{"formula": "trigonal Al₄Te₂SeS", "sg": "P3m1", "xc": "r2SCAN+D3(BJ)-ATM+SOC", "energy of formation [eV/atom]": -0.62}
{"formula": "hexagonal NbTaC₂", "sg": "P6̄", "xc": "r2SCAN+rVV10", "remark": "doubtful: it includes the strain energy of another functional's geometry", "energy of formation [eV/atom]": -0.21}
{"formula": "Li6TiCr2F18", "sg": "P-3m1", "xc": "PBE+U", "energy of formation [eV/atom]": -3.12}
{"formula": "hexagonal Sn₂CuAu", "sg": "P6̄m2", "xc": "PET-OMat-S (machine-learned potential)", "energy of formation [eV/atom]": -0.13}
{"formula": "orthorhombic Pb₂OFCl", "sg": "Cmme", "xc": "PBEsol", "remark": "doubtful: it includes the strain energy of another functional's geometry", "energy of formation [eV/atom]": -1.59}
{"formula": "tetragonal Al₂CuCo", "sg": "P4/mmm", "xc": "PBEsol", "remark": "doubtful: it includes the strain energy of another functional's geometry", "energy of formation [eV/atom]": -0.42}
{"formula": "cubic cupric oxide", "sg": "Fm3̄m", "xc": "PBEsol", "remark": "doubtful", "energy of formation [eV/atom]": -0.45, "lab value": "CuO (monoclinic, C2/c): formation enthalpy -157.3 kJ/mol"}
{"formula": "trigonal Cd₄SeTe₃", "sg": "P3m1", "xc": "WC", "remark": "doubtful: it includes the strain energy of another functional's geometry", "energy of formation [eV/atom]": -0.39}